tetragonal PdNiAu6 (I4/mmm, No. 139), (100) surface, 10.1 Å film / DFT (LDA) / calculated band gap 0.00 eV
orthorhombic Hg3Zn2Te5 (Imm2, No. 44), (100) surface, 8.9 Å film / HSE12s / calculated band gap 1.74 eV
cubic LiLuNiGe (F-43m, No. 216), (110) surface, 8.7 Å film / DFT (PBEsol) / calculated band gap 0.00 eV
orthorhombic Fe5As4 (Imm2, No. 44) / hybrid DFT (HSE06) / calculated band gap 0.00 eV